Task: estimate the r²SCAN+rVV10 result for HfCp(NMe2)3 adsorbed on dried amorphous SiO2, with strained, exposed Si and 1.4 free OH per nm² (coverage 0.69 per nm², intact) (remark: partly dissociated, with a bond stretched by over 18%; one small patch, and a learned potential made the glass; the surface is metastable, as it has a lower form).
Answer: shortest Hf-O bond length between adsorbate and surface 2.04 Å, shortest N-Si bond length between adsorbate and surface 1.84 Å, largest change in d(Hf–N) from the free to the adsorbed molecule 0.457 Å, largest change in d(Hf–C) from the free to the adsorbed molecule 0.059 Å and largest change in d(C–N) from the free to the adsorbed molecule 0.038 Å

Q: What does vdW-DF2 give for HfI$_{4}$ adsorbed on TiN(111) terminated by a complete O layer on the sites of the next N layer (adsorbed without dissociation, 1.08/nm²) (remark: an idealized termination; at best metastable, as a reacted form is lower in r2SCAN+rVV10; a bond of the surface opens)?
A: The shortest Hf-O bond length between adsorbate and surface is 2.04 Å.

Q: What does r²SCAN+rVV10 give for HfI4 adsorbed on hydroxylated α-Al2O3(0001), with 15.3 bridging OH per nm² (coverage 0.73 per nm², intact)?
A: The shortest Hf-O bond length between adsorbate and surface is 2.21 Å, the shortest H···I hydrogen-bond distance (surface O-H donor) is 2.42 Å and the largest change in d(Hf–I) from the free to the adsorbed molecule is 0.301 Å.

Q: What does vdW-DF2 give for clean RuO$_{2}$(110) with adsorbed HfF$_{4}$ (adsorbed without dissociation, 0.85/nm²)?
A: The shortest Hf-O bond length between adsorbate and surface is 2.30 Å.